Computed values

- (Zn, Ta) co-doped anatase TiO2 (2 Zn_Ti + 4 Ta_Ti in 12 f.u.), most stable of the configurations tested, unstressed P-1 structure, axes as in ideal anatase with a ≤ b: LDA (remark: the same calculation in r2SCAN+rVV10 missed its lab check) frequency of the soft mode polarized along a 243 cm^-1, frequency of the b-polarised soft phonon 238 cm^-1, soft-mode frequency ωs in the c direction 213 cm^-1, soft-mode fraction of the ionic dielectric tensor component ε_ion,aa 0.46, soft-mode fraction of the ionic dielectric tensor component ε_ion,bb 0.42, soft-mode share of the c-axis lattice permittivity 0.12
- Ruddlesden-Popper Ca3Hf2O7, (001) film at -2% biaxial strain, space group Cmc21, the ideal Ruddlesden-Popper cell's axes a ≤ b: PBEsol (remark: the same calculation in r2SCAN+rVV10 missed its lab check; r2SCAN+rVV10 missed a lab check of how strain shifts anatase's soft mode) frequency of the soft mode polarized along a 89 cm^-1, frequency of the b-polarised soft phonon 89 cm^-1, soft-mode frequency ωs in the c direction 76 cm^-1, soft-mode fraction of the ionic dielectric tensor component ε_ion,aa 0.15, soft-mode fraction of the ionic dielectric tensor component ε_ion,bb 0.15, soft-mode share of the c-axis lattice permittivity 0.22
- anatase TiO2 supercell of 16 formula units with 1 Ga substituting for Ti and 1 Cl for O, stress-free P1 structure, lowest-energy arrangement identified, parent anatase axes, a ≤ b: LDA (remark: the same calculation in r2SCAN+rVV10 missed its lab check; the cell is polar, so this may be a frozen ferroelectric's response) frequency of the soft mode polarized along a 258 cm^-1, frequency of the b-polarised soft phonon 244 cm^-1, soft-mode frequency ωs in the c direction 330 cm^-1, soft-mode fraction of the ionic dielectric tensor component ε_ion,aa 0.40, soft-mode fraction of the ionic dielectric tensor component ε_ion,bb 0.45, soft-mode share of the c-axis lattice permittivity 0.20
- anatase TiO2 supercell of 8 formula units with 2 P substituting for Ti and 2 N for O, stress-free P21 structure, lowest-energy arrangement identified, parent anatase axes, a ≤ b: LDA (remark: the same calculation in r2SCAN+rVV10 missed its lab check) frequency of the soft mode polarized along a 436 cm^-1, frequency of the b-polarised soft phonon 436 cm^-1, soft-mode frequency ωs in the c direction 427 cm^-1, soft-mode fraction of the ionic dielectric tensor component ε_ion,aa 0.15, soft-mode fraction of the ionic dielectric tensor component ε_ion,bb 0.15, soft-mode share of the c-axis lattice permittivity 0.22
- superlattice of alternating (111) layers of perovskite SrTiO3 and CaTiO3, repeated bilayers of 1 and 3 cation planes, free of stress, P21 symmetry, pseudocubic axes a, b, c from shortest to longest: LDA (remark: the same calculation in r2SCAN+rVV10 missed its lab check; functionals disagree on how polar it is; the cell is polar, so this may be a frozen ferroelectric's response; omits the quantum motion that keeps real SrTiO3 non-polar) frequency of the soft mode polarized along a 103 cm^-1, frequency of the b-polarised soft phonon 99 cm^-1, soft-mode frequency ωs in the c direction 99 cm^-1, soft-mode fraction of the ionic dielectric tensor component ε_ion,aa 0.52, soft-mode fraction of the ionic dielectric tensor component ε_ion,bb 0.18, soft-mode share of the c-axis lattice permittivity 0.18
- TiO2:Be,F (rutile, 1 Be_Ti + 2 F_O in 8 f.u.), space group Cm, lowest-energy configuration sampled, fully relaxed at zero pressure, a ≤ b in the parent rutile frame: r2SCAN+rVV10 (remark: this method missed its lab check; the cell is polar, so this may be a frozen ferroelectric's response; undoped rutile TiO2 comes out much too soft) frequency of the soft mode polarized along a 87 cm^-1, frequency of the b-polarised soft phonon 126 cm^-1, soft-mode frequency ωs in the c direction 97 cm^-1, soft-mode fraction of the ionic dielectric tensor component ε_ion,aa 0.18, soft-mode fraction of the ionic dielectric tensor component ε_ion,bb 0.17, soft-mode share of the c-axis lattice permittivity 0.17
- CaZrO3 in its perovskite form, (110)-oriented film under -2% biaxial strain, Pnma phase, pseudocubic axes with a ≤ b: LDA (remark: the same calculation in r2SCAN+rVV10 missed its lab check; r2SCAN+rVV10 missed a lab check of how strain shifts anatase's soft mode) frequency of the soft mode polarized along a 195 cm^-1, frequency of the b-polarised soft phonon 195 cm^-1, soft-mode frequency ωs in the c direction 104 cm^-1, soft-mode fraction of the ionic dielectric tensor component ε_ion,aa 0.17, soft-mode fraction of the ionic dielectric tensor component ε_ion,bb 0.17, soft-mode share of the c-axis lattice permittivity 0.44
- periodic stack of TiO2 and SnO2 (001) layers sharing one rutile lattice, alternating 3 and 3 cation planes, zero stress, space group Amm2, ideal rutile axes with a ≤ b: r2SCAN+rVV10 (remark: this method missed its lab check; the cell is polar, so this may be a frozen ferroelectric's response; undoped rutile TiO2 comes out much too soft) frequency of the soft mode polarized along a 71 cm^-1, frequency of the b-polarised soft phonon 71 cm^-1, soft-mode frequency ωs in the c direction 144 cm^-1, soft-mode fraction of the ionic dielectric tensor component ε_ion,aa 0.47, soft-mode fraction of the ionic dielectric tensor component ε_ion,bb 0.47, soft-mode share of the c-axis lattice permittivity 0.11
- Hf-alloyed SrTiO3 perovskite with 1 Hf on the Ti sublattice per 4 formula units, P1 phase, (111) thin film with +2% in-plane biaxial strain, axes apc ≤ bpc ≤ cpc: r2SCAN+rVV10 (remark: this method missed its lab check; for one orientation of the dopants; the cell is polar, so this may be a frozen ferroelectric's response; r2SCAN+rVV10 missed a lab check of how strain shifts anatase's soft mode; omits the quantum motion that keeps real SrTiO3 non-polar) frequency of the soft mode polarized along a 51 cm^-1, frequency of the b-polarised soft phonon 152 cm^-1, soft-mode frequency ωs in the c direction 159 cm^-1, soft-mode fraction of the ionic dielectric tensor component ε_ion,aa 0.15, soft-mode fraction of the ionic dielectric tensor component ε_ion,bb 0.20, soft-mode share of the c-axis lattice permittivity 0.22
- rutile TiO2, (001) film clamped to the lattice of RhO2, space group P42/mnm, the ideal rutile cell's axes a ≤ b: PBEsol (remark: the same calculation in r2SCAN+rVV10 missed its lab check; r2SCAN+rVV10 missed a lab check of how strain shifts anatase's soft mode; undoped rutile TiO2 comes out much too soft) frequency of the soft mode polarized along a 128 cm^-1, frequency of the b-polarised soft phonon 128 cm^-1, soft-mode frequency ωs in the c direction 112 cm^-1, soft-mode fraction of the ionic dielectric tensor component ε_ion,aa 0.96, soft-mode fraction of the ionic dielectric tensor component ε_ion,bb 0.96, soft-mode share of the c-axis lattice permittivity 1
- perovskite SrSnO3, (001) film at -1% biaxial strain, space group P21/m, pseudocubic axes a ≤ b: r2SCAN+rVV10 (remark: this method missed its lab check; r2SCAN+rVV10 missed a lab check of how strain shifts anatase's soft mode) frequency of the soft mode polarized along a 153 cm^-1, frequency of the b-polarised soft phonon 152 cm^-1, soft-mode frequency ωs in the c direction 153 cm^-1, soft-mode fraction of the ionic dielectric tensor component ε_ion,aa 0.22, soft-mode fraction of the ionic dielectric tensor component ε_ion,bb 0.29, soft-mode share of the c-axis lattice permittivity 0.11
- BaTiO3 in its perovskite form, (111) film at +2% biaxial strain, space group Cm, pseudocubic axes a ≤ b ≤ c: LDA (remark: the same calculation in r2SCAN+rVV10 missed its lab check; the cell is polar, so this may be a frozen ferroelectric's response; r2SCAN+rVV10 missed a lab check of how strain shifts anatase's soft mode) frequency of the soft mode polarized along a 159 cm^-1, frequency of the b-polarised soft phonon 152 cm^-1, soft-mode frequency ωs in the c direction 152 cm^-1, soft-mode fraction of the ionic dielectric tensor component ε_ion,aa 0.18, soft-mode fraction of the ionic dielectric tensor component ε_ion,bb 0.20, soft-mode share of the c-axis lattice permittivity 0.20
- rutile TiO2 with 1 Sn for Ti in 8 formula units, (110) film clamped to the lattice of IrO2, space group P1, the ideal rutile cell's axes a ≤ b: r2SCAN+rVV10 (remark: this method missed its lab check; the cell is polar, so this may be a frozen ferroelectric's response; r2SCAN+rVV10 missed a lab check of how strain shifts anatase's soft mode; undoped rutile TiO2 comes out much too soft) frequency of the soft mode polarized along a 25 cm^-1, frequency of the b-polarised soft phonon 25 cm^-1, soft-mode frequency ωs in the c direction 92 cm^-1, soft-mode fraction of the ionic dielectric tensor component ε_ion,aa 0.75, soft-mode fraction of the ionic dielectric tensor component ε_ion,bb 0.75, soft-mode share of the c-axis lattice permittivity 0.21
- superlattice of alternating (110) layers of perovskite SrTiO3 and LaAlO3, 1 and 1 cation planes in turn, stress-free, space group Pmma, pseudocubic axes a ≤ b: PBEsol (remark: the same calculation in r2SCAN+rVV10 missed its lab check; its symmetry isn't settled; omits the quantum motion that keeps real SrTiO3 non-polar) frequency of the soft mode polarized along a 99 cm^-1, frequency of the b-polarised soft phonon 99 cm^-1, soft-mode frequency ωs in the c direction 149 cm^-1, soft-mode fraction of the ionic dielectric tensor component ε_ion,aa 0.32, soft-mode fraction of the ionic dielectric tensor component ε_ion,bb 0.32, soft-mode share of the c-axis lattice permittivity 0.60
- Sr2TiO4:Ca (Ruddlesden-Popper structure, 2 Ca in place of Sr per 4 f.u.), lowest arrangement found, stress-free, space group Cm, the ideal Ruddlesden-Popper cell's axes a ≤ b: PBEsol (remark: the same calculation in r2SCAN+rVV10 missed its lab check; its symmetry isn't settled) frequency of the soft mode polarized along a 126 cm^-1, frequency of the b-polarised soft phonon 28 cm^-1, soft-mode frequency ωs in the c direction 227 cm^-1, soft-mode fraction of the ionic dielectric tensor component ε_ion,aa 0.30, soft-mode fraction of the ionic dielectric tensor component ε_ion,bb 0.33, soft-mode share of the c-axis lattice permittivity 0.10
- GdScO3 in its perovskite form, (001) film at +3% biaxial strain, space group Cc, pseudocubic axes a ≤ b: r2SCAN+rVV10 (remark: this method missed its lab check; r2SCAN+rVV10 missed a lab check of how strain shifts anatase's soft mode) frequency of the soft mode polarized along a 282 cm^-1, frequency of the b-polarised soft phonon 282 cm^-1, soft-mode frequency ωs in the c direction 187 cm^-1, soft-mode fraction of the ionic dielectric tensor component ε_ion,aa 0.23, soft-mode fraction of the ionic dielectric tensor component ε_ion,bb 0.24, soft-mode share of the c-axis lattice permittivity 0.17
- rutile phase of TiO2, (111) epi film at 25% of full lattice-matching strain to RuO2, sp. gr. C2/m, ideal rutile coordinates with a ≤ b: r2SCAN+rVV10 (remark: this method missed its lab check; its symmetry isn't settled; r2SCAN+rVV10 missed a lab check of how strain shifts anatase's soft mode; undoped rutile TiO2 comes out much too soft) frequency of the soft mode polarized along a 107 cm^-1, frequency of the b-polarised soft phonon 107 cm^-1, soft-mode frequency ωs in the c direction 80 cm^-1, soft-mode fraction of the ionic dielectric tensor component ε_ion,aa 0.56, soft-mode fraction of the ionic dielectric tensor component ε_ion,bb 0.56, soft-mode share of the c-axis lattice permittivity 0.29
- anatase-type TiO2 containing 1 oxygen vacancy and 2 Ti-site B for every 12 formula units, stress-free P1 structure, lowest-energy arrangement identified, parent anatase axes, a ≤ b: LDA (remark: the same calculation in r2SCAN+rVV10 missed its lab check) frequency of the soft mode polarized along a 282 cm^-1, frequency of the b-polarised soft phonon 262 cm^-1, soft-mode frequency ωs in the c direction 340 cm^-1, soft-mode fraction of the ionic dielectric tensor component ε_ion,aa 0.10, soft-mode fraction of the ionic dielectric tensor component ε_ion,bb 0.09, soft-mode share of the c-axis lattice permittivity 0.08
- SrTiO3 in its perovskite form, commensurate (001) film on CaRuO3, space group I4cm, indexed on the pseudocubic cell with a ≤ b: LDA (remark: the same calculation in r2SCAN+rVV10 missed its lab check; the cell is polar, so this may be a frozen ferroelectric's response; r2SCAN+rVV10 missed a lab check of how strain shifts anatase's soft mode; omits the quantum motion that keeps real SrTiO3 non-polar) frequency of the soft mode polarized along a 153 cm^-1, frequency of the b-polarised soft phonon 153 cm^-1, soft-mode frequency ωs in the c direction 154 cm^-1, soft-mode fraction of the ionic dielectric tensor component ε_ion,aa 0.23, soft-mode fraction of the ionic dielectric tensor component ε_ion,bb 0.23, soft-mode share of the c-axis lattice permittivity 0.70
- coherent periodic TiO2/GeO2 multilayer in the anatase structure with (100)-oriented layers, 1 and 1 cation planes in turn, stress-free, space group P21/m, the ideal anatase cell's axes: PBEsol (remark: the same calculation in r2SCAN+rVV10 missed its lab check) frequency of the soft mode polarized along a 282 cm^-1, frequency of the b-polarised soft phonon 293 cm^-1, soft-mode frequency ωs in the c direction 450 cm^-1, soft-mode fraction of the ionic dielectric tensor component ε_ion,aa 0.39, soft-mode fraction of the ionic dielectric tensor component ε_ion,bb 0.56, soft-mode share of the c-axis lattice permittivity 0.98
- Zr-alloyed CaTiO3 perovskite with 3 Zr on the Ti sublattice per 8 formula units, one SQS realization, zero-stress geometry, s.g. P1, a ≤ b ≤ c in pseudocubic notation: r2SCAN+rVV10 (remark: this method missed its lab check; the cell is polar, so this may be a frozen ferroelectric's response) frequency of the soft mode polarized along a 84 cm^-1, frequency of the b-polarised soft phonon 95 cm^-1, soft-mode frequency ωs in the c direction 216 cm^-1, soft-mode fraction of the ionic dielectric tensor component ε_ion,aa 0.13, soft-mode fraction of the ionic dielectric tensor component ε_ion,bb 0.40, soft-mode share of the c-axis lattice permittivity 0.12
- rutile TiO2, (001) film strained 25% of the way to the lattice of WO2, space group I-4, the ideal rutile cell's axes a ≤ b: r2SCAN+rVV10 (remark: this method missed its lab check; its symmetry isn't settled; r2SCAN+rVV10 missed a lab check of how strain shifts anatase's soft mode; undoped rutile TiO2 comes out much too soft) frequency of the soft mode polarized along a 104 cm^-1, frequency of the b-polarised soft phonon 104 cm^-1, soft-mode frequency ωs in the c direction 119 cm^-1, soft-mode fraction of the ionic dielectric tensor component ε_ion,aa 0.33, soft-mode fraction of the ionic dielectric tensor component ε_ion,bb 0.33, soft-mode share of the c-axis lattice permittivity 0.98
- SrZrO3 in its perovskite form, (110)-oriented film under -2% biaxial strain, Pnma phase, pseudocubic axes with a ≤ b: r2SCAN+rVV10 (remark: this method missed its lab check; r2SCAN+rVV10 missed a lab check of how strain shifts anatase's soft mode) frequency of the soft mode polarized along a 158 cm^-1, frequency of the b-polarised soft phonon 158 cm^-1, soft-mode frequency ωs in the c direction 150 cm^-1, soft-mode fraction of the ionic dielectric tensor component ε_ion,aa 0.12, soft-mode fraction of the ionic dielectric tensor component ε_ion,bb 0.12, soft-mode share of the c-axis lattice permittivity 0.25
- perovskite SrTiO3 with 4 Ca for Sr in 8 formula units, one quasi-random cell, (110) film clamped to the lattice of SrRuO3, space group P1, pseudocubic axes a ≤ b: r2SCAN+rVV10 (remark: this method missed its lab check; the perovskite cell's tilts and polarity may come from its cation order; functionals give different space groups; for one orientation of the dopants; the cell is polar, so this may be a frozen ferroelectric's response; r2SCAN+rVV10 missed a lab check of how strain shifts anatase's soft mode; omits the quantum motion that keeps real SrTiO3 non-polar) frequency of the soft mode polarized along a 41 cm^-1, frequency of the b-polarised soft phonon 129 cm^-1, soft-mode frequency ωs in the c direction 41 cm^-1, soft-mode fraction of the ionic dielectric tensor component ε_ion,aa 0.13, soft-mode fraction of the ionic dielectric tensor component ε_ion,bb 0.13, soft-mode share of the c-axis lattice permittivity 0.92
- LaAlO3 in its perovskite form, (111) epitaxial film at a biaxial misfit strain of 0%, C2/c phase, pseudocubic axes chosen so that a ≤ b ≤ c: r2SCAN+rVV10 (remark: this method missed its lab check; its symmetry isn't settled; r2SCAN+rVV10 missed a lab check of how strain shifts anatase's soft mode) frequency of the soft mode polarized along a 177 cm^-1, frequency of the b-polarised soft phonon 172 cm^-1, soft-mode frequency ωs in the c direction 172 cm^-1, soft-mode fraction of the ionic dielectric tensor component ε_ion,aa 0.78, soft-mode fraction of the ionic dielectric tensor component ε_ion,bb 0.42, soft-mode share of the c-axis lattice permittivity 0.42
- B1 MgO with 2 substitutional Be on the Mg sublattice per 16-formula-unit supercell, one quasi-random cell, (001) film at 0% biaxial strain, space group Cm, pseudocubic axes a ≤ b: r2SCAN+rVV10 (remark: this method missed its lab check; r2SCAN+rVV10 missed a lab check of how strain shifts anatase's soft mode) frequency of the soft mode polarized along a 459 cm^-1, frequency of the b-polarised soft phonon 409 cm^-1, soft-mode frequency ωs in the c direction 459 cm^-1, soft-mode fraction of the ionic dielectric tensor component ε_ion,aa 0.13, soft-mode fraction of the ionic dielectric tensor component ε_ion,bb 0.38, soft-mode share of the c-axis lattice permittivity 0.12
- periodic stack of TiO2 and GeO2 (001) layers sharing one rutile lattice, layers alternately 5 and 1 cation planes thick, unstressed C2/m cell, parent rutile coordinate system with a ≤ b: LDA (remark: the same calculation in r2SCAN+rVV10 missed its lab check; undoped rutile TiO2 comes out much too soft) frequency of the soft mode polarized along a 81 cm^-1, frequency of the b-polarised soft phonon 81 cm^-1, soft-mode frequency ωs in the c direction 111 cm^-1, soft-mode fraction of the ionic dielectric tensor component ε_ion,aa 0.20, soft-mode fraction of the ionic dielectric tensor component ε_ion,bb 0.20, soft-mode share of the c-axis lattice permittivity 0.55
- Hf-alloyed SrTiO3 perovskite with 5 Hf on the Ti sublattice per 8 formula units, one SQS realization, zero-stress geometry, s.g. P1, a ≤ b ≤ c in pseudocubic notation: r2SCAN+rVV10 (remark: this method missed its lab check; the cell is polar, so this may be a frozen ferroelectric's response; omits the quantum motion that keeps real SrTiO3 non-polar) frequency of the soft mode polarized along a 161 cm^-1, frequency of the b-polarised soft phonon 80 cm^-1, soft-mode frequency ωs in the c direction 80 cm^-1, soft-mode fraction of the ionic dielectric tensor component ε_ion,aa 0.11, soft-mode fraction of the ionic dielectric tensor component ε_ion,bb 0.12, soft-mode share of the c-axis lattice permittivity 0.17
- TiO2:Al,H (rutile, 1 Al_Ti + 1 H_i in 16 f.u.), minimum-energy configuration among those examined, no residual stress, sp. gr. P1, rutile parent-cell axes (a ≤ b): PBEsol (remark: the same calculation in r2SCAN+rVV10 missed its lab check; the rutile cell can't hold a distortion that may lower it; the cell is polar, so this may be a frozen ferroelectric's response; undoped rutile TiO2 comes out much too soft) frequency of the soft mode polarized along a 62 cm^-1, frequency of the b-polarised soft phonon 62 cm^-1, soft-mode frequency ωs in the c direction 53 cm^-1, soft-mode fraction of the ionic dielectric tensor component ε_ion,aa 0.19, soft-mode fraction of the ionic dielectric tensor component ε_ion,bb 0.43, soft-mode share of the c-axis lattice permittivity 0.57
- B1 MgO with 2 substitutional Sr on the Mg sublattice per 16-formula-unit supercell, one quasi-random cell, stress-free, space group Fmmm, pseudocubic axes a ≤ b ≤ c: PBEsol (remark: the same calculation in r2SCAN+rVV10 missed its lab check) frequency of the soft mode polarized along a 148 cm^-1, frequency of the b-polarised soft phonon 148 cm^-1, soft-mode frequency ωs in the c direction 138 cm^-1, soft-mode fraction of the ionic dielectric tensor component ε_ion,aa 0.22, soft-mode fraction of the ionic dielectric tensor component ε_ion,bb 0.22, soft-mode share of the c-axis lattice permittivity 0.50
- Zr-alloyed SrTiO3 perovskite with 1 Zr on the Ti sublattice per 4 formula units, stress-free, space group P1, pseudocubic axes a ≤ b ≤ c: PBEsol (remark: the same calculation in r2SCAN+rVV10 missed its lab check; the cell is polar, so this may be a frozen ferroelectric's response; omits the quantum motion that keeps real SrTiO3 non-polar) frequency of the soft mode polarized along a 92 cm^-1, frequency of the b-polarised soft phonon 94 cm^-1, soft-mode frequency ωs in the c direction 47 cm^-1, soft-mode fraction of the ionic dielectric tensor component ε_ion,aa 0.15, soft-mode fraction of the ionic dielectric tensor component ε_ion,bb 0.20, soft-mode share of the c-axis lattice permittivity 0.16
- anatase TiO2 supercell of 16 formula units with 1 Mg substituting for Ti and 2 F for O, stress-free C2 structure, lowest-energy arrangement identified, parent anatase axes, a ≤ b: LDA (remark: the same calculation in r2SCAN+rVV10 missed its lab check) frequency of the soft mode polarized along a 254 cm^-1, frequency of the b-polarised soft phonon 254 cm^-1, soft-mode frequency ωs in the c direction 337 cm^-1, soft-mode fraction of the ionic dielectric tensor component ε_ion,aa 0.12, soft-mode fraction of the ionic dielectric tensor component ε_ion,bb 0.12, soft-mode share of the c-axis lattice permittivity 0.55